{"formula": "t-HfO₂", "case": "substitutional Na on the Hf site", "xc": "DFT-r2SCAN", "nearest-neighbour Na–O distance, charge state -1 [angstrom]": 2.25, "sodium displacement from the lattice site in the -1 charge state [angstrom]": 0.11}